H/Si(110) (initially one H atop each surface Si) with 2.4 × 10¹⁴ cm⁻² of added HCl, recoil ejection of Cl from the surface, Cl coordinated to 1 Si of the surface and sitting 1.01 Å below the top atom, one run after a 9.322 eV kick straight out along the normal, lateral cell area 1.25 nm², 0 K
functional: r2SCAN molecular dynamics
normal translational energy En of Cl at time 61.87 fs: 3.04 eV
normal translational energy En of Cl at time 74.31 fs: 2.26 eV
normal translational energy En of Cl at time 89.17 fs: 1.73 eV
normal translational energy En of Cl at time 106.77 fs: 1.36 eV
normal translational energy En of Cl at time 126.57 fs: 1.18 eV